Simulation summary

formula & space group & theory & result \\
\hline
Hf$_{2}$TeOH$_{2}$Br$_{2}$ & Pm & G0W0+BSE & binding energy of the lowest Q = 0 exciton 0.347 eV; optical gap (lowest bright exciton) 2.115 eV \\
MnTiF6 & Fm-3m & G0W0+BSE & binding energy of the lowest Q = 0 exciton 1.540 eV; index of refraction n at a wavelength of 589 nm accounting for electron-hole attraction 1.567 \\